DFT results

polar orthorhombic (Pca21) HfO2 with Ga on 9.38% of the cation sites and V on 9.38% of the cation sites (stress-free, one quasi-random Hf26Ga3V3O64 cell, single domain, axis 1 the long one and 3 along the polarization as counted from fluorite) was studied in r2SCAN (remark: not checked against measurements; functionals disagree widely), where its d33,f piezo coefficient of a clamped thin film (c-axis direction) equals -10.09 pm/V.

vacancy-compensated, anion-doped Pca2₁ HfO2 with N on 3.12% of anion sites and 1.56% of O sites empty (Hf32O61N2 supercell, 0% biaxial strain in the (001) film plane, monodomain, long axis in direction 1 and fluorite-referenced polarization in direction 3) was studied in LDA (remark: not checked against measurements), where its substrate-clamped piezoelectric constant d33,f in the out-of-plane direction equals -2.83 pm/V.

Within r2SCAN, wurtzite-type ZnO with calcium substituted on 25% of the cation sites ((0001)-oriented film at +3% biaxial strain, single Zn36Ca12O48 special quasirandom structure, monodomain) (remark: the same calculation in r2SCAN+rVV10 missed its lab check) is found to have a substrate-clamped piezoelectric constant d33,f in the out-of-plane direction of 17.04 pm/V.

Within r²SCAN+rVV10, wz-GaN:Mg,Hf with 16.7% Mg and 16.7% Hf as percentages of all cation sites ((0001)-oriented film at 0% biaxial strain, single Ga32Mg8Hf8N48 special quasirandom structure, monodomain) (remark: this method missed its lab check) is found to have a substrate-clamped piezoelectric constant d33,f in the out-of-plane direction of 6.58 pm/V.

Within r²SCAN+rVV10, ZrO2 (polar orthorhombic Pca2₁) doped with Zn on 3.12% of the cation sublattice and charge-balanced by vacancies on 1.56% of O sites ((001) film with ε_xx = ε_yy = +2% in the film plane, one quasirandom Zr31ZnO63 supercell, monodomain, index 1 for the long axis, index 3 for the polarization direction relative to fluorite) (remark: not checked against measurements) is found to have a substrate-clamped piezoelectric constant d33,f in the out-of-plane direction of -6.03 pm/V.

Within PBEsol, polar orthorhombic (Pca21) HfO2 with Gd on 12.5% of the cation sites and compensating vacancies on 3.12% of the O sites ((111) film at 0% biaxial strain, one quasi-random Hf28Gd4O62 cell, single domain, axis 1 the long one and 3 along the polarization as counted from fluorite) (remark: not checked against measurements) is found to have a substrate-clamped piezoelectric constant d33,f in the out-of-plane direction of -0.58 pm/V.